DFT results

Within r²SCAN, InMnP [P4/nmm] is found to have a lowest optical phonon frequency at Γ (imaginary shown as negative) of 43.17 cm^-1.

Ag2AsS3 [Imm2] (biaxially strained by -4.5% in the (100) plane) was studied in GGA-PBEsol, where its lowest optical phonon frequency at Γ (imaginary shown as negative) equals 40.42 cm^-1.

HfN2Sc2 [Immm] was studied in MACE-MPA-0 (machine-learned potential), where its lowest optical phonon frequency at Γ (imaginary shown as negative) equals 138.9 cm^-1.

Within r²SCAN, lead metatantalate [P4/mmm] (remark: doubtful: two programs disagree under PBEsol) is found to have a lowest optical phonon frequency at Γ (imaginary shown as negative) of -57.13 cm^-1.

C2TiV2 [R-3m] was studied in GGA-PBEsol, where its lowest optical phonon frequency at Γ (imaginary shown as negative) equals 164.6 cm^-1, its 300 K lattice-scattering resistivity in the basal plane equals 22.21 μΩ-cm, its c-axis resistivity due to electron-phonon scattering at room temperature equals 26.52 μΩ-cm, its total EPC strength λ equals 0.187 and its electron MFP at room temperature equals 10.84 nm.

Al4AsP3 [P-4m2] (biaxially strained by +2% in the (001) plane) was studied in GGA-PBEsol, where its lowest optical phonon frequency at Γ (imaginary shown as negative) equals 95.52 cm^-1.

Within r²SCAN, zinc orthosilicate [I-42m] is found to have a lowest optical phonon frequency at Γ (imaginary shown as negative) of 144.1 cm^-1, a mean high-frequency relative permittivity of 3.033, a mean long-wavelength refractive index of 1.742 and an optical birefringence (extraordinary minus ordinary) of -0.011. In experiments on Zn2SiO4 (phase not stated), the size of the birefringence is 0.009 (at 589 nm, biaxial form). In experiments on Zn2SiO4 (willemite, R-3), the refractive index is 1.69 (at 589 nm, single value listed).

Within GGA-PBEsol, barium titanium oxide [R-3] is found to have a lowest optical phonon frequency at Γ (imaginary shown as negative) of 110.4 cm^-1.

Within PET-OMat-S (machine-learned potential), Cu4Ti3 [I4/mmm] is found to have a lowest optical phonon frequency at Γ (imaginary shown as negative) of 111.4 cm^-1.

AsIn5Sb4 [I-4] was studied in optPBE-vdW, where its lowest optical phonon frequency at Γ (imaginary shown as negative) equals 43.69 cm^-1.

KGaSnS4 [I-4] (+1.5% biaxial strain in the (001) plane, other dimensions held) was studied in GGA-PBEsol, where its lowest optical phonon frequency at Γ (imaginary shown as negative) equals 67.78 cm^-1, its mean high-frequency relative permittivity equals 4.844, its mean long-wavelength refractive index equals 2.201 and its optical birefringence (extraordinary minus ordinary) equals -0.057.

Within r²SCAN, PbS2Se3Sn4 [Imm2] is found to have a lowest optical phonon frequency at Γ (imaginary shown as negative) of -90.08 cm^-1.